formula; system; theory; remark; result
process HCl + W(O)2(OH)(NHW(O)2(OH)) → W(O)2(OH)(NH2) + W(O)2Cl(OH) in the aqueous phase; undissociated molecules at 1 mol/L in pure water, no explicit solvent; LC-ωPBE-D3(BJ)/SMD//B3LYP-D4; checked against only a few measurements; Gibbs energy of reaction at 25 °C -51.9 kJ/mol
reaction in water with reactants H3PO4 and Ge(OH)(OGeH3)3 and products P(O)(OH)2(OGe(OH)(OGeH3)2) and GeH3(OH); undissociated molecules at 1 mol/L in pure water, no explicit solvent; LC-ωPBE-D3(BJ)/SMD//B3LYP-D4; checked against only a few measurements; Gibbs energy of reaction at 25 °C -5.3 kJ/mol
the aqueous reaction SiF3(Ge(SiH3)3) + H2O2 → SiF3(OGe(SiH3)3) + H2O; undissociated molecules at 1 mol/L in pure water, no explicit solvent; ωB97M-V/SMD//B3LYP-D4; checked against only a few measurements; "Gibbs energy of reaction at 25 °C -441.8 kJ/mol; electronic energy of reaction -455.6 kJ/mol"
reaction in water with reactants SiF2(CH3)(OSiH3) and H3PO4 and products SiF2(CH3)(OP(O)(OH)2) and SiH3(OH); undissociated molecules at 1 mol/L in pure water, no explicit solvent; r²SCAN-D4/SMD//B3LYP-D4; checked against only a few measurements; Gibbs energy of reaction at 25 °C 17.8 kJ/mol
aqueous-phase reaction of Ga(OH)2(NHGaF(OH)(H2O))(H2O) with HCl to give Ga(OH)2(NH2)(H2O) and GaFCl(OH)(H2O); undissociated molecules at 1 mol/L in pure water, no explicit solvent; DLPNO-CCSD(T)/CBS//B3LYP-D4 plus ωB97M-V/SMD solvation; checked against only a few measurements; Gibbs energy of reaction at 25 °C -66.2 kJ/mol
reaction in water with reactants H3PO4 and Ge(OH)(GeH3)2(OGeH3) and products P(O)(OH)2(OGe(OH)(GeH3)2) and GeH3(OH); undissociated molecules at 1 mol/L in pure water, no explicit solvent; ωB97M-V/C-PCM//B3LYP-D4; checked against only a few measurements; Gibbs energy of reaction at 25 °C -11.2 kJ/mol
the aqueous reaction SiF(OH)2(CH3) + H3PO4 → CH4 + SiF(OH)2(OP(O)(OH)2); undissociated molecules at 1 mol/L in pure water, no explicit solvent; ωB97M-V/SMD//B3LYP-D4; checked against only a few measurements; "Gibbs energy of reaction at 25 °C -80.4 kJ/mol; electronic energy of reaction -87.7 kJ/mol"
Si(OH)(NH2)2(OSiH3) + H2O2 reaction yielding Si(OH)(NH2)2(OOH) + SiH3(OH) in water; undissociated molecules at 1 mol/L in pure water, no explicit solvent; PBE0-D3(BJ)/SMD//B3LYP-D4; checked against only a few measurements; Gibbs energy of reaction at 25 °C 26.3 kJ/mol
H2O2 + Si(OH)3(OBF2) reaction yielding BF2(OOH) + Si(OH)4 in water; undissociated molecules at 1 mol/L in pure water, no explicit solvent; DLPNO-CCSD(T)/CBS//B3LYP-D4 plus ωB97M-V/SMD solvation; checked against only a few measurements; Gibbs energy of reaction at 25 °C 12.7 kJ/mol
forward reaction of the aqueous equilibrium Si(OH)(NH2)2(N(SiH3)2) + H2O2 ⇌ Si(OH)(NH2)2(OOH) + SiH3(NHSiH3); undissociated molecules at 1 mol/L in pure water, no explicit solvent; DLPNO-CCSD(T)/CBS//B3LYP-D4 plus ωB97M-V/SMD solvation; checked against only a few measurements; Gibbs energy of reaction at 25 °C -21.6 kJ/mol
SiH(CH3)3 + H2O reaction yielding Si(OH)(CH3)3 + H2 in water; undissociated molecules at 1 mol/L in pure water, no explicit solvent; LC-ωPBE-D3(BJ)/SMD//B3LYP-D4; checked against only a few measurements; Gibbs energy of reaction at 25 °C -74.2 kJ/mol
the aqueous reaction H2O + Sc(OH)2(NHScF2(H2O))(H2O) → Sc(OH)2(NH2)(H2O) + ScF2(OH)(H2O); undissociated molecules at 1 mol/L in pure water, no explicit solvent; ωB97M-V/C-PCM//B3LYP-D4; checked against only a few measurements; Gibbs energy of reaction at 25 °C -48.9 kJ/mol